DFT results

With CCSD(T)//ωB97X-D3(BJ), we obtain for the gas-phase dissociative electron attachment e⁻ + NClBr → NBr⁻ (as loosely held pieces) + Cl (remark: not checked against measurements) a 0 K thermochemical limit for the reaction of 0.68 eV.
With r2SCAN-D4//ωB97X-D3(BJ), we obtain for the gas-phase dissociative ionization e⁻ + Ge(vinyl)3 → Ge(vinyl)2⁺ + C2H3 + 2 e⁻ (remark: not checked against measurements) a 0 K thermochemical limit for the reaction of 10.02 eV.
Calculations on the gas-phase ion-pair formation e⁻ + Al(NMe3) → Al⁻ + NMe3⁺ + e⁻ with PBE0-D3(BJ)//ωB97X-D3(BJ) (remark: not checked against measurements) yield a 0 K thermochemical limit for the reaction of 7.77 eV.
Calculations on the gas-phase dissociative electron attachment e⁻ + SnO(OH) → SnO + OH⁻ with r2SCAN-D4//ωB97X-D3(BJ) (remark: not checked against measurements) yield a 0 K thermochemical limit for the reaction of 0.38 eV.